{"formula": "amorphous InGaZnO4 with a low mass density of 5.24 g cm⁻³", "case": "O atom (bonded to 1 In, 1 Ga and 2 Zn; 3.76 Å from the defect) at interstitial H (charge +1; as a hydroxyl; nearest metals Ga at 2.5 Å, Ga at 2.6 Å, Zn at 2.6 Å, In at 2.7 Å and Ga at 2.9 Å)", "xc": "r2SCAN", "remark": "such values missed their lab check; a learned potential made the glass", "oxygen-17 quadrupolar coupling C_Q [MHz]": 1.99, "asymmetry η_Q of the quadrupole coupling tensor": 0.57}